[DFT-HSE06] TiRh₂Al₃ (#123), under biaxial strain of +1.5% in the (001) plane: frequency of the lowest Γ-point optical mode (negative values denote imaginary frequencies) = 113.6 cm⁻¹
[MACE-MPA-0 (machine-learned potential)] MoCo (#51): frequency of the lowest Γ-point optical mode (negative values denote imaginary frequencies) = 62.40 cm⁻¹
[DFT-r2SCAN] SrMnCoP2 (I-4m2): frequency of the lowest Γ-point optical mode (negative values denote imaginary frequencies) = 116.7 cm⁻¹
[MACE-MPA-0 (machine-learned potential)] Sc2InAlN4 (Pm): frequency of the lowest Γ-point optical mode (negative values denote imaginary frequencies) = 107.8 cm⁻¹
[MACE-MPA-0 (machine-learned potential)] TiAg5 (P4/mmm), on the lattice of HfAg5: frequency of the lowest Γ-point optical mode (negative values denote imaginary frequencies) = 53.17 cm⁻¹
[optB88-vdW] IrPt₂Zn (#123): frequency of the lowest Γ-point optical mode (negative values denote imaginary frequencies) = 96.91 cm⁻¹
[DFT-r2SCAN] Al₄N₃Sb (#6): frequency of the lowest Γ-point optical mode (negative values denote imaginary frequencies) = 97.57 cm⁻¹
[PET-OMat-S (machine-learned potential)] Zr₄RhGa (#97): frequency of the lowest Γ-point optical mode (negative values denote imaginary frequencies) = 66.88 cm⁻¹
[DFT-HSE06] CaCd₂Zn₂S₅ (#160): frequency of the lowest Γ-point optical mode (negative values denote imaginary frequencies) = 20.23 cm⁻¹
[DFT-PBEsol] BeCdZn₂Se₄ (#160): frequency of the lowest Γ-point optical mode (negative values denote imaginary frequencies) = 32.89 cm⁻¹
[DFT-r2SCAN] RuCoPbO₆ (#149), P = 8 GPa: frequency of the lowest Γ-point optical mode (negative values denote imaginary frequencies) = 103.4 cm⁻¹
[DFT-r2SCAN] AgZnAsS₄ (#82): frequency of the lowest Γ-point optical mode (negative values denote imaginary frequencies) = 54.74 cm⁻¹, ε∞ (isotropic average) = 6.690, long-wavelength index of refraction (isotropic average) = 2.586, birefringence Δn (ne − no) = -0.037
[MACE-MPA-0 (machine-learned potential)] Pb2Zn2S3Te (Pm), on the lattice of Pb2Cd2S3Te: frequency of the lowest Γ-point optical mode (negative values denote imaginary frequencies) = 18.59 cm⁻¹
[PET-OMat-S (machine-learned potential)] BeHgMgSe₃ (#44): frequency of the lowest Γ-point optical mode (negative values denote imaginary frequencies) = 29.78 cm⁻¹
[PET-OMAD-S (machine-learned potential)] ordered Nb₀.₅Ta₀.₅Al₃ (#12): frequency of the lowest Γ-point optical mode (negative values denote imaginary frequencies) = 124.6 cm⁻¹
[PET-OMat-S (machine-learned potential)] SrWS₄ (#88): frequency of the lowest Γ-point optical mode (negative values denote imaginary frequencies) = 37.94 cm⁻¹
[PET-MAD-S 1.6 (machine-learned potential)] Zr3MoIn2C2 (P3m1): frequency of the lowest Γ-point optical mode (negative values denote imaginary frequencies) = 57.18 cm⁻¹
[modified Tersoff (force field)] Si (Ia-3), +1.5% uniaxial strain along [001]: frequency of the lowest Γ-point optical mode (negative values denote imaginary frequencies) = 109.9 cm⁻¹
[optB88-vdW] YCoP₂ (#119): frequency of the lowest Γ-point optical mode (negative values denote imaginary frequencies) = 152.9 cm⁻¹
[DFT-PBEsol] FeRh3Al2 (P4/mmm), +3% uniaxial strain along [100], other dimensions held: frequency of the lowest Γ-point optical mode (negative values denote imaginary frequencies) = 110.7 cm⁻¹
[DFT-r2SCAN] lead dioxide (#12): frequency of the lowest Γ-point optical mode (negative values denote imaginary frequencies) = 75.82 cm⁻¹
[SevenNet-0 (machine-learned potential)] Sr2Sc3InO8 (Cm), +1.5% biaxial strain in the (100) plane: frequency of the lowest Γ-point optical mode (negative values denote imaginary frequencies) = 75.01 cm⁻¹
[LDA+SOC] LiLuSTe (#156): frequency of the lowest Γ-point optical mode (negative values denote imaginary frequencies) = 88.91 cm⁻¹
[DFT-PBEsol] Ge4RuP4 (P1), +3% biaxial strain in the (001) plane: frequency of the lowest Γ-point optical mode (negative values denote imaginary frequencies) = 125.6 cm⁻¹
[rVV10] At2I (C2): frequency of the lowest Γ-point optical mode (negative values denote imaginary frequencies) = 14.32 cm⁻¹
[optPBE-vdW] CaCu2SiS4 (I-42m): frequency of the lowest Γ-point optical mode (negative values denote imaginary frequencies) = 55.37 cm⁻¹
[DFT-PBEsol] In₂Al₃N₄Sb (#8): frequency of the lowest Γ-point optical mode (negative values denote imaginary frequencies) = 49.17 cm⁻¹
[DFT-r2SCAN] niobium pentoxide (#12), uniaxial [001] strain of +3%, laterally clamped: frequency of the lowest Γ-point optical mode (negative values denote imaginary frequencies) = 101.2 cm⁻¹, ε∞ (isotropic average) = 3.914, long-wavelength index of refraction (isotropic average) = 1.978; vs observed: unstrained Nb2O5 (B, C2/c): refractive index = 2.64 (at 632.8 nm)
[DFT-r2SCAN] Ba4MgZn (P4/mmm): frequency of the lowest Γ-point optical mode (negative values denote imaginary frequencies) = 23.59 cm⁻¹
[DFT-r2SCAN] In₅Ga₂As₃Sb₄ (#160): frequency of the lowest Γ-point optical mode (negative values denote imaginary frequencies) = 23.16 cm⁻¹, lattice thermal conductivity at 300 K, averaged over x, y and z = 7.903 W/mK, κL (⊥ c, 300 K) = 8.643 W/mK, mean κ_lat of the monoisotopic crystal at T = 300 K = 7.937 W/mK
[DFT-PBEsol] Ba₂ZrSnN₄ (#82): frequency of the lowest Γ-point optical mode (negative values denote imaginary frequencies) = 97.38 cm⁻¹, ε∞ (isotropic average) = 6.644, long-wavelength index of refraction (isotropic average) = 2.578, birefringence Δn (ne − no) = -0.174
[DFT-r2SCAN] Sc₃PTe₂ (#139): frequency of the lowest Γ-point optical mode (negative values denote imaginary frequencies) = 58.65 cm⁻¹